Crystal, Functional, Remark, Common logarithm of the desorption rate coefficient k_des in s⁻¹ at 200 °C, Common logarithm of the desorption rate coefficient k_des in s⁻¹ at 300 °C, Common logarithm of the desorption rate coefficient k_des in s⁻¹ at 400 °C
CHCOH adsorbate on Co(0001), detailed balance with unit sticking on RPBE//rev-vdW-DF2, the same calculation in rev-vdW-DF2 missed its lab check on binding energies, -6.5, -2.3, 0.7